{"compound": "MoOCl4 on Si-terminated tetragonal MoSi2(112) with 3.2 N(CH3)2 nm⁻² preadsorbed", "system": "supercell area of 1.24 nm²", "method": "rev-vdW-DF2", "nearest-neighbour Mo_ads–Si_surf distance [Å]": 2.77, "shortest bond between an Mo atom of the adsorbate and an Mo atom of the surface [Å]": 3.22, "nearest-neighbour Cl_ads–Si_surf distance [Å]": 2.23, "nearest-neighbour O_ads–Si_surf distance [Å]": 1.70, "longest Mo–Cl bond in the adsorbed species [Å]": 2.63, "intramolecular Mo–O bond length of the adsorbed species [Å]": 1.89}